First-principles data

- Cs2NaScH6(1 1 0) surface (Fm-3m), 6.3 Å film: HSE06 electron affinity χ 1.15 eV
- In3Ga5P5As3 (Pmm2), neutral As-on-In antisite (next to 4 P), 32-atom cell, from the pure elements: PBEsol defect formation energy 1.83 eV
- NiSiP2 (P3m1): vdW-DF-cx electronic DOS in a window of about ±0.4 eV centered on the Fermi energy 0.373 states/eV per atom
- MnFeCoPt (P4mm): optB88-vdW (remark: doubtful: it includes the strain energy of another functional's geometry) heat of formation 0.01 eV per atom